DFT results

P substituting for O (next to 4 Zn) in MgZn7O8 in I-42m (1 in 16) was studied in r2SCAN (remark: doubtful), where its net μ_spin per cell equals 0.333 μB and its maximum local spin moment equals 0.108 μB.
Within B1WC, a neutral Br vacancy (site 3 of 3) in Li2TlMnBr6 in P-1 (30-atom cell) is found to have a theoretical largest gap near E_F of 1.673 eV, a net μ_spin per cell of 13 μB and a maximum local spin moment of 4.495 μB.